First-principles data

According to r²SCAN on HSE06 geometries, a pair made of F on the O site and a vacant Zn site in zincite (ZnO) (charge +1, spin 1, about Cs symmetry, nucleus: Zn with 4 O at 1.94 to 2.00 Å, 2.0 Å from the atom with the most spin, mean of 2 alike) has a ⁶⁷Zn quadrupolar coupling constant C$_Q$ of 13.0 MHz and a ∫(ρ↑ − ρ↓) dV over the atom's Voronoi cell of 0.011 electrons.